First-principles data

Calculations on an O atom (bonded to 1 In, 1 Ga and 2 Zn; 3.40 Å from the defect) at an O vacancy holding one H (charge +1; as H on metal; the missing O was bonded to 1 Ga and 2 Zn; nearest metals Ga at 1.8 Å, Zn at 2.1 Å, Zn at 2.8 Å, In at 3.1 Å and Ga at 3.7 Å) in reduced-density amorphous InGaZnO4 (ρ = 4.75 g cm⁻³) with HSE06 on r²SCAN geometries (remark: such values missed their lab check; a learned potential made the glass) yield an electric quadrupole coupling constant C_Q of the O-17 nucleus of 2.95 MHz.

With DFT (r2SCAN), we obtain for an O atom (bonded to 1 In and 2 Ga at 1.81 to 2.16 Å) in amorphous mixed oxide of indium, gallium and zinc in the atomic proportions 2:1:1 (non-defective cell, melt-quench realization 2) (remark: such values missed their lab check; a learned potential made the glass) an electric quadrupole coupling constant C_Q of the O-17 nucleus of -4.93 MHz and a quadrupolar asymmetry parameter η_Q of 0.87.

Calculations on an O atom (bonded to 2 In and 2 Zn; 2.66 Å from the defect) at interstitial H (charge +1; as a hydroxyl; nearest metals Zn at 2.3 Å, In at 2.5 Å, Zn at 2.7 Å, Zn at 2.7 Å and Zn at 2.8 Å) in amorphous In-Zn oxide (In:Zn = 1:3) with DFT (r2SCAN) (remark: such values missed their lab check; a learned potential made the glass; includes a lasting rearrangement of the glass) yield an electric quadrupole coupling constant C_Q of the O-17 nucleus of 1.80 MHz and a quadrupolar asymmetry parameter η_Q of 0.29.

With HSE06 on r²SCAN geometries, we obtain for an O atom (bonded to 2 In and 2 Ga; 3.97 Å from the defect) at interstitial H (charge -1; as H on metal; nearest metals Ga at 1.6 Å, Ga at 2.0 Å, Ga at 2.8 Å, In at 3.2 Å and In at 3.2 Å) in amorphous In-Ga oxide (In:Ga = 1:1) (remark: such values missed their lab check; a learned potential made the glass; usually not the lowest form at this charge) an electric quadrupole coupling constant C_Q of the O-17 nucleus of 3.83 MHz.

Calculations on an O atom (bonded to 3 Ga; 3.50 Å from the defect) at interstitial H (charge +1; as a hydroxyl; nearest metals Ga at 2.5 Å, Ga at 2.6 Å, In at 2.9 Å, In at 3.3 Å and Zn at 3.5 Å) in amorphous mixed oxide of indium, gallium and zinc in the atomic proportions 1:3:2 with LAK on r²SCAN geometries (remark: such values missed their lab check; a learned potential made the glass) yield an electric quadrupole coupling constant C_Q of the O-17 nucleus of 5.03 MHz.

With DFT (r2SCAN), we obtain for an O atom (bonded to 2 In and 2 Zn at 1.95 to 2.21 Å) in amorphous mixed oxide of indium, gallium and zinc in the atomic proportions 3:1:2 (non-defective cell, melt-quench realization 6) (remark: such values missed their lab check; a learned potential made the glass) an electric quadrupole coupling constant C_Q of the O-17 nucleus of 1.52 MHz and a quadrupolar asymmetry parameter η_Q of 0.45.

Calculations on an O atom (bonded to 1 In and 3 Zn; 3.31 Å from the defect) at an O vacancy holding one H (charge -1; as H on metal; the missing O was bonded to 1 In, 1 Ga and 2 Zn; nearest metals Zn at 2.1 Å, In at 2.3 Å, Zn at 2.3 Å, Ga at 2.5 Å and Ga at 3.4 Å) in amorphous mixed oxide of indium, gallium and zinc in the atomic proportions 1:1:2 with LAK on r²SCAN geometries (remark: such values missed their lab check; a learned potential made the glass; metals trap two of the electrons, and in HSE06 such forms are almost never as stable as charge +1; includes a lasting rearrangement of the glass) yield an electric quadrupole coupling constant C_Q of the O-17 nucleus of 2.94 MHz.

With DFT (r2SCAN), we obtain for an O atom (bonded to 3 Ga; 3.55 Å from the defect) (the lower in coupling of 2 such) at interstitial H (charge +1; as a hydroxyl; nearest metals Ga at 2.4 Å, Ga at 2.5 Å, Ga at 2.6 Å, Ga at 2.6 Å and Ga at 2.7 Å) in am-Ga2O3 (remark: such values missed their lab check; a learned potential made the glass) an electric quadrupole coupling constant C_Q of the O-17 nucleus of 5.59 MHz and a quadrupolar asymmetry parameter η_Q of 0.37.

Calculations on an O atom (bonded to 2 In, 1 Ga and 1 Zn at 1.99 to 2.23 Å) in amorphous mixed oxide of indium, gallium and zinc in the atomic proportions 4:1:1 (non-defective cell, melt-quench realization 4) with r²SCAN with semicore states (remark: such values missed their lab check; a learned potential made the glass) yield an electric quadrupole coupling constant C_Q of the O-17 nucleus of 2.89 MHz.

With DFT (r2SCAN), we obtain for an O atom (bonded to 2 In and 1 Ga; 3.67 Å from the defect) at interstitial H (charge -1; as a hydroxyl; nearest metals Ga at 2.4 Å, Ga at 2.5 Å, In at 2.7 Å, Ga at 2.8 Å and In at 3.0 Å) in a-InGaO (In:Ga = 3:1) (remark: such values missed their lab check; a learned potential made the glass; it may ionize in a larger cell; metals trap two of the electrons, and in HSE06 such forms are almost never as stable as charge +1; includes a lasting rearrangement of the glass) an electric quadrupole coupling constant C_Q of the O-17 nucleus of 4.39 MHz and a quadrupolar asymmetry parameter η_Q of 0.70.

Calculations on an O atom (bonded to 1 In and 2 Zn; to 2 In and 2 Zn without the defect; 3.64 Å from the defect) at interstitial H (charge +1; as a hydroxyl; nearest metals In at 2.6 Å, In at 2.7 Å, Zn at 2.7 Å, Zn at 2.8 Å and Zn at 3.0 Å) in amorphous In-Ga-Zn oxide (In:Ga:Zn = 2:1:2) with DFT (r2SCAN) (remark: such values missed their lab check; a learned potential made the glass; the sign means little, as η is near 1) yield an electric quadrupole coupling constant C_Q of the O-17 nucleus of -4.53 MHz and a quadrupolar asymmetry parameter η_Q of 0.95.

Calculations on an O atom (bonded to 1 In, 1 Ga and 1 Zn; 2.90 Å from the defect) at interstitial H (charge -1; as H on metal; nearest metals Ga at 1.6 Å, Zn at 1.9 Å, Ga at 2.5 Å, Zn at 3.2 Å and Zn at 3.5 Å) in amorphous In-Ga-Zn oxide (In:Ga:Zn = 1:3:6) with LAK on r²SCAN geometries (remark: such values missed their lab check; a learned potential made the glass; usually not the lowest form at this charge) yield an electric quadrupole coupling constant C_Q of the O-17 nucleus of 4.06 MHz.

Calculations on an O atom (neighbours Zn at 1.89 Å (which has 3 O), Zn at 1.97 Å (4 O), Zn at 2.04 Å (4 O), Zn at 2.12 Å (4 O); 3.14 Å from the defect) at an O vacancy (charge +2; the missing O was bonded to 1 In and 3 Zn; nearest metals Zn at 2.2 Å, Zn at 2.6 Å, In at 2.7 Å, Zn at 2.7 Å and Zn at 3.3 Å) in amorphous mixed oxide of indium, gallium and zinc in the atomic proportions 3:1:1 with LAK on r²SCAN geometries (remark: such values missed their lab check; a learned potential made the glass) yield an electric quadrupole coupling constant C_Q of the O-17 nucleus of -1.23 MHz and a quadrupolar asymmetry parameter η_Q of 0.65.

Calculations on an O atom (bonded to 3 In at 2.03 to 2.18 Å) in amorphous In-Ga-Zn oxide (In:Ga:Zn = 10:1:1) (defect-free, quenched sample 2) with LAK on r²SCAN geometries (remark: such values missed their lab check; a learned potential made the glass) yield an electric quadrupole coupling constant C_Q of the O-17 nucleus of 5.34 MHz.

With LAK on r²SCAN geometries, we obtain for an O atom (bonded to 3 In; 2.68 Å from the defect) at interstitial H (charge -1; as H on metal; nearest metals Zn at 1.6 Å, Zn at 2.0 Å, Ga at 2.5 Å, In at 3.2 Å and In at 3.2 Å) in amorphous mixed oxide of indium, gallium and zinc in the atomic proportions 4:2:3 (remark: such values missed their lab check; a learned potential made the glass; usually not the lowest form at this charge) an electric quadrupole coupling constant C_Q of the O-17 nucleus of 6.29 MHz.

With DFT (r2SCAN), we obtain for an O atom (bonded to 2 In and 2 Zn; 2.94 Å from the defect) at an O vacancy holding one H (charge +1; as H on metal; the missing O was bonded to 3 In and 1 Zn; nearest metals Zn at 1.9 Å, In at 2.2 Å, In at 2.6 Å, In at 2.7 Å and Zn at 2.7 Å) in a-InZnO (In:Zn = 1:1) (remark: such values missed their lab check; a learned potential made the glass; the sign means little, as η is near 1) an electric quadrupole coupling constant C_Q of the O-17 nucleus of 1.54 MHz and a quadrupolar asymmetry parameter η_Q of 0.94.

With HSE06 on r²SCAN geometries, we obtain for an O atom (bonded to 3 Ga; 3.62 Å from the defect) at an O vacancy holding one H (charge +1; as H on metal; the missing O was bonded to 3 Ga; nearest metals Ga at 1.8 Å, Ga at 2.0 Å, Ga at 2.0 Å, Zn at 3.2 Å and Ga at 3.4 Å) in a-GaZnO (Ga:Zn = 5:1) (remark: such values missed their lab check; a learned potential made the glass; includes a lasting rearrangement of the glass) an electric quadrupole coupling constant C_Q of the O-17 nucleus of 4.31 MHz.

With DFT (r2SCAN), we obtain for an O atom (bonded to 3 In and 1 Zn; 3.24 Å from the defect) at an O vacancy holding two H (charge 0; as two H on metals; the missing O was bonded to 3 In and 1 Zn; nearest metals In at 2.0 Å, In at 2.5 Å, Zn at 2.5 Å, In at 2.7 Å and In at 2.8 Å) in amorphous mixed oxide of indium, gallium and zinc in the atomic proportions 5:1:3 (remark: such values missed their lab check; a learned potential made the glass; includes a lasting rearrangement of the glass) an electric quadrupole coupling constant C_Q of the O-17 nucleus of 1.36 MHz and a quadrupolar asymmetry parameter η_Q of 0.72.

With HSE06 on r²SCAN geometries, we obtain for an O atom (bonded to 1 In and 2 Ga; 2.83 Å from the defect) at an O vacancy holding one H (charge +1; as H on metal; the missing O was bonded to 3 In and 1 Ga; nearest metals In at 2.1 Å, Ga at 2.1 Å, In at 2.4 Å, In at 2.6 Å and In at 3.3 Å) in a-InGaO (In:Ga = 2:1) (remark: such values missed their lab check; a learned potential made the glass) an electric quadrupole coupling constant C_Q of the O-17 nucleus of 6.15 MHz.

With HSE06 on r²SCAN geometries, we obtain for an O atom (bonded to 1 Ga and 3 Zn at 1.88 to 2.07 Å) in a-GaZnO (Ga:Zn = 1:2) (non-defective cell, melt-quench realization 2) (remark: such values missed their lab check; a learned potential made the glass) an electric quadrupole coupling constant C_Q of the O-17 nucleus of 3.45 MHz.

Calculations on an O atom (bonded to 1 Ga and 3 Zn; 3.12 Å from the defect) at an O vacancy holding one H (charge +1; as H on metal; the missing O was bonded to 1 In and 3 Zn; nearest metals Zn at 1.9 Å, Zn at 1.9 Å, Zn at 1.9 Å, In at 2.4 Å and Zn at 3.4 Å) in amorphous In-Ga-Zn oxide (In:Ga:Zn = 1:1:4) with LAK on r²SCAN geometries (remark: such values missed their lab check; a learned potential made the glass) yield an electric quadrupole coupling constant C_Q of the O-17 nucleus of 2.33 MHz.

With DFT (r2SCAN), we obtain for an O atom (bonded to 2 In and 1 Ga; 3.78 Å from the defect) at interstitial H (charge -1; as a hydroxyl; nearest metals Ga at 2.4 Å, In at 2.5 Å, Ga at 2.8 Å, Ga at 2.9 Å and In at 3.0 Å) in amorphous mixed oxide of indium, gallium and zinc in the atomic proportions 1:2:1 (remark: such values missed their lab check; a learned potential made the glass; it may ionize in a larger cell; metals trap two of the electrons, and in HSE06 such forms are almost never as stable as charge +1; includes a lasting rearrangement of the glass) an electric quadrupole coupling constant C_Q of the O-17 nucleus of 5.13 MHz and a quadrupolar asymmetry parameter η_Q of 0.53.

With DFT (r2SCAN), we obtain for an O atom (bonded to 1 In and 3 Zn; 2.25 Å from the defect) at interstitial H (charge +1; as a hydroxyl; nearest metals Zn at 2.4 Å, Zn at 2.4 Å, Zn at 2.6 Å, Zn at 2.7 Å and Zn at 2.7 Å) in a-InZnO (In:Zn = 1:5) (remark: such values missed their lab check; a learned potential made the glass) an electric quadrupole coupling constant C_Q of the O-17 nucleus of 2.97 MHz and a quadrupolar asymmetry parameter η_Q of 0.65.